Computed values

DFT-PBEsol gives CdMg3O6Zn2 (P3m1) a bulk modulus B0 of 122 GPa.
DFT-r2SCAN gives ordered Mg0.4Zn0.6S0.8Se0.2 (Imm2) an atomic volume of 21.4 Å³ per atom.
r2SCAN+rVV10 predicts that Bi2GeTe4 (R-3m) (-2.4% strain applied along the [1-100] axis) has an energy relative to the unstrained structure of 3.544 meV atom⁻¹ and a σ_uniaxial (tensile > 0) of -1.440 GPa.
DFT-HSE06 gives C6Ca2MgN6O6 (R-3) a heat of formation of -1.21 eV/atom.
AM05 gives Si2Sn (I41/amd) (+0.8% isotropic strain within the (110) plane) an atomic volume of 24.7 Å³ per atom.
r2SCAN+D4 predicts that AlInO2 (I4mm) (+1% uniaxial strain along [110]) has an energy relative to the unstrained structure of 1.202 meV atom⁻¹ and a σ_uniaxial (tensile > 0) of 2.678 GPa.
PET-OMAD-S (machine-learned potential) predicts that Mg2Pt4Pd2B (I4/mmm) has a C44 of 51.43 GPa, a Poisson's ratio (Voigt–Reuss–Hill average) of 0.347, a polycrystalline P-wave velocity of 4.287 km/s, an aggregate shear-wave velocity VS of 2.074 km/s and a Debye temperature (elastic) of 285.1 K.
DFT-PBEsol gives AgKO2 (Pmmm) a lowest ω_opt(Γ) (< 0 if imaginary) of 90.81 cm⁻¹.